Task: estimate the r2SCAN+rVV10 result for K2HgReCl8 (space group P2/m, No. 10).
Answer: 3p orbital population per K atom (occupied states) 6.0, DOS-weighted average of E − E_VBM over occupied K 3p states -12.58 eV, 5d orbital population per Hg atom (occupied states) 9.9, DOS-weighted average of E − E_VBM over occupied Hg 5d states -6.50 eV, 5d orbital population per Re atom (occupied states) 4.9 and DOS-weighted average of E − E_VBM over occupied Re 5d states -2.97 eV

Q: What does r2SCAN+U give for SrCaCoO4 (space group P-1, No. 2)?
A: The Ca NQCC (absolute value) is 2.90 MHz, the highest ν_NQR(Ca) is 0.601 MHz, the EFG Vzz (Co) is 4.57 ×10²¹ V/m², the asymmetry parameter of the electric field gradient at Co is 0.47, the Co NQCC (absolute value) is 46.4 MHz and the highest ν_NQR(Co) is 9.73 MHz.

Task: estimate the r2SCAN result for TiCoAl (space group P-62m, No. 189).
Answer: volume per atom 13.7 Å^3/atom

Task: estimate the r2SCAN result for HfTi2InB (space group P4/mmm, No. 123).
Answer: ratio of absorption cross-section to particle volume for a small sphere suspended in water at wavelengths of 400 to 700 nm 10 μm²/μm³ and ratio of absorption cross-section to particle volume for a small sphere suspended in water at wavelengths of 700 to 1350 nm 3.4 μm²/μm³

Task: estimate the r2SCAN result for HfTiCo2Sb2 (space group Pm).
Answer: elastic stiffness constant C46 -0.2 GPa

Task: estimate the r2SCAN result for Hf6AgAs2 (space group P-62m, No. 189).
Answer: ħω_p 3.35 eV, vF,rms 3.65 ×10⁵ m/s, resistivity–mean free path product (ρλ) 16.8 ×10⁻¹⁶ Ω m², minimum plasma frequency 2.10 eV, max. plasma freq. 4.99 eV and product of resistivity and electron mean free path along the most favourable axis 7.57 ×10⁻¹⁶ Ω m²

Q: What does r2SCAN+rVV10 give for AgGeO3 (space group Pmma)?
A: The shear elastic modulus is 29.6 GPa, the Young's modulus is 74.3 GPa, the Poisson's coefficient ν is 0.25, the ρ is 5.94 g cm⁻³, the bulk modulus under hydrostatic loading is 29.7 GPa and the AU is 8.6.

Task: estimate the r2SCAN result for ZnZrF6 (zinc hexafluorozirconate) (space group R-3, No. 148).
Answer: me* 5.00 m0